Simulation summary

formula  space group  system  method  remark  calculated E_g [eV]
triclinic C23H6F10O2S2  #2  at 2 GPa  HSE06+D3(BJ)  -  1.7
monoclinic Sn2PtS6  #12  at 6 GPa  rVV10  -  0.6
cubic LuN2  #225  -  HSE06  -  0.0
triclinic C26H10F2N4S2  #2  at 2 GPa  LDA  -  0.4
Sc4SbS2  Cmcm  -  HSE06  -  0.0
rhombohedral Cd5SSeTe3  #160  R3m order with 14% unlike pairs  PBEsol  doubtful: the gap is so narrow that the bands may be crossed or inverted  0.1
monoclinic NiMo2Si2  #12  -  LDA  -  0.0
cubic CaTiF6 (calcium hexafluorotitanate)  #225  +2% biaxial strain in the (001) plane, other dimensions held  HSE06  -  6.9